First-principles data

Within r2SCAN shifted to the HSE06 gap, Li$_3$Mg$_2$O$_6$Re (C2/m) is found to have a real part of the complex refractive index at 589 nm of 1.22.